DFT results

At the r2SCAN+rVV10 level, a Re adatom on Pt(111) (remark: the program warned about an electronic state) shows a ΔE_ex (exchange with a surface atom) of -1.871 eV.

According to r2SCAN+rVV10, a single Pd adatom on Ir(100) has a ΔE_ex (exchange with a surface atom) of 0.984 eV.

According to r2SCAN+rVV10, a single adatom of W on Al(111) with one quarter of its top-layer sites taken by Ti (remark: the added element's arrangement is assumed) has a ΔE_ex (exchange with a surface atom) of -2.745 eV.